Formula  Space group  Method  Result
Y10PtAl3  P63/mmc  DFT (r2SCAN)  mean Bader basin volume (Y) 23.0 Å³; mean Bader basin volume (Pt) 39.1 Å³; mean Bader basin volume (Al) 38.2 Å³
MnMoTa2  Fm-3m, cubic  DFT (r2SCAN)  reflectance (450 nm) 59 %; reflectance (550 nm) 53 %; reflectance (633 nm) 52 %; reflectance (650 nm) 52 %
In3SbSe2  I4/mmm, tetragonal  hybrid DFT (HSE06)  calculated band gap with spin-orbit coupling 0.00 eV
CsCl-type BiTh  -  r2SCAN+rVV10  electrons per atom (filled shells, Th 6d) 2.8; electrons per atom (filled shells, Th 5f) 0.5; band centre from the Fermi level (filled shells, Th 5f) -1.38 eV; electrons per atom (filled shells, Bi 6s) 1.6; band centre from the Fermi level (filled shells, Bi 6s) -10.82 eV; electrons per atom (filled shells, Bi 6p) 3.4
GaSiTe  R-3m, rhombohedral  r2SCAN+rVV10  field gradient Vzz (Ga) -8.71 ×10²¹ V/m²; field gradient's asymmetry (Ga) 0.00; quadrupole coupling size (Ga) 36.0 MHz; highest NQR line (Ga) 18.0 MHz; field gradient Vzz (Si) -0.70 ×10²¹ V/m²; field gradient's asymmetry (Si) 0.00
C16H13NO3S  P-1  r2SCAN+rVV10  calculated least direct gap 3.25 eV
BaMg9Zn3  C2/m, monoclinic  DFT (r2SCAN)  elastic constant (C11) 87.4 GPa; elastic constant (C12) 16.4 GPa; elastic constant (C13) 16.8 GPa; elastic constant (C22) 77.1 GPa; elastic constant (C23) 25.3 GPa; elastic constant (C33) 83.9 GPa
C17H14ClNO5  P-1, triclinic  r2SCAN+rVV10  electron density of states mass 13 m_e; effective density of conduction states at 300 K 1.2e+21 per cm³; distance to the next conduction band 0.22 eV; hole mass 28 m_e; hole density of states mass 12 m_e; effective density of valence states at 300 K 9.8e+20 per cm³
Ba3LaS4  P2/c, monoclinic  r2SCAN+rVV10  mean Bader basin volume (Ba) 27.6 Å³; mean Bader basin volume (La) 23.0 Å³; mean Bader basin volume (S) 34.2 Å³
Br5ClCs2Re  I4mm, tetragonal  r2SCAN+rVV10  electron density of states mass 3.0 m_e; effective density of conduction states at 300 K 1.3e+20 per cm³; distance to the next conduction band of its spin 0.07 eV; hole mass 2.5 m_e; hole density of states mass 3.4 m_e; effective density of valence states at 300 K 1.5e+20 per cm³
Ca3Sn  P6_3/m, hexagonal  DFT (r2SCAN)  resistivity times mean free path along worst axis 49.5 ×10⁻¹⁶ Ω m²
C5H4O4N2  P21  r2SCAN+rVV10  energy above hull 588 meV/atom; cohesive energy 4.75 eV/atom; density 1.76 g/cm³